First-principles data

Within DFT (r2SCAN), a (112) slab of silver indium sulfide (AgInS2) (space group P41212) is found to have a surface energy σ of 0.41 J m⁻².

Within DFT (r2SCAN), the Li3InP2(213) surface (space group I-42d) is found to have a surface energy σ of 0.72 J m⁻².

The (110) surface of Ca3Mg5Zn10 (space group Cc) was studied in DFT (r2SCAN), where its surface energy σ equals 0.96 J m⁻².

The (112) surface of Ba4HfTi3O12 (space group I4mm) was studied in DFT (r2SCAN), where its surface energy σ equals 1.12 J m⁻².

Within r2SCAN+rVV10, the SrHf3S6(10-1) surface (space group C2/m) is found to have a surface energy σ of 0.63 J m⁻².

the CaPtSi(520) surface (space group P213) was studied in DFT (r2SCAN), where its surface energy σ equals 1.29 J m⁻².

Within DFT (r2SCAN), the ordered GaSb0.75As0.25(101) surface (space group I-42m) is found to have a surface energy σ of 0.72 J m⁻².

Within r2SCAN+rVV10, the TlSbSeS(001) surface (space group P-1) is found to have a surface energy σ of 0.28 J m⁻².

Within DFT (r2SCAN), the (331) surface of TiIr2Zn (space group Fm-3m) is found to have a surface energy σ of 2.69 J m⁻².

the alpha-gallium fluoride(10-14) surface was studied in DFT (r2SCAN), where its surface energy σ equals 0.92 J m⁻².

Within DFT (r2SCAN), the V2MoSi(211) surface (space group P42/mmc) is found to have a surface energy σ of 2.82 J m⁻².

Within DFT (r2SCAN), the La3Cu3BiSb3(001) surface (space group C2) (remark: may be polar) is found to have a surface energy σ of 1.09 J m⁻².

the BaIn4Se7(011) surface (space group Pc) was studied in DFT (r2SCAN), where its surface energy σ equals 0.37 J m⁻².

Within DFT (r2SCAN), the Nb3Mo4(02-21) surface (space group R-3m) is found to have a surface energy σ of 3.16 J m⁻².

the ZnSc12N13(001) surface (space group I4/m) was studied in DFT (r2SCAN), where its surface energy σ equals 1.30 J m⁻².

The (0001) surface of Mo19S32 (space group R3m) was studied in r2SCAN+rVV10, where its surface energy σ equals 0.18 J m⁻².

the Ta5As4(210) surface (space group I4/m) was studied in r2SCAN+rVV10, where its surface energy σ equals 1.63 J m⁻².

the HfB2O5(011) surface (space group P21/c) was studied in DFT (r2SCAN), where its surface energy σ equals 1.13 J m⁻².

Within DFT (r2SCAN), the ScBeB(11-24) surface (space group P63/mmc) (remark: perhaps lowered by a distortion) is found to have a surface energy σ of 2.04 J m⁻².

the K3As4OBr2Cl4F7(010) surface (space group P1) was studied in DFT (r2SCAN), where its surface energy σ equals 0.08 J m⁻².

Within DFT (r2SCAN), the (211) surface of InCr2Te4 (space group Fd-3m) is found to have a surface energy σ of 0.43 J m⁻².

Within r2SCAN+rVV10, the (013) surface of Y2WO6 (space group P2/c) (remark: may be polar) is found to have a surface energy σ of 1.36 J m⁻².

Within DFT (r2SCAN), the VW4(01-12) surface (space group R-3m) is found to have a surface energy σ of 3.75 J m⁻².

The (011) surface of Ca6RuBi2 (space group P21/c) was studied in DFT (r2SCAN), where its surface energy σ equals 0.46 J m⁻².

Within DFT (r2SCAN), the ordered Mg2Ge0.5Si0.5(100) surface (space group Cmmm) (remark: perhaps lowered by a distortion) is found to have a surface energy σ of 0.69 J m⁻².

Within r2SCAN+rVV10, the PbLa2S4(110) surface (space group I-42d) is found to have a surface energy σ of 0.82 J m⁻².

the SrHg4Cd(12-31) surface (space group P-6) was studied in DFT (r2SCAN), where its surface energy σ equals 0.49 J m⁻².

the LiAl3(10-17) surface (space group R-3m) was studied in DFT (r2SCAN), where its surface energy σ equals 0.79 J m⁻².

Within r2SCAN+rVV10, the cubic K2Sn2O3(100) surface is found to have a surface energy σ of 0.67 J m⁻².

Within DFT-LDA, the (10-12) surface of AgHg3 (space group P-6m2) is found to have a surface energy σ of 0.59 J m⁻².

Within DFT (r2SCAN), the (110) surface of Pb2HfO4 (space group Pbam) is found to have a surface energy σ of 0.28 J m⁻².

The (10-10) surface of LiPd2Be15 (space group P3m1) was studied in DFT (r2SCAN), where its surface energy σ equals 2.08 J m⁻².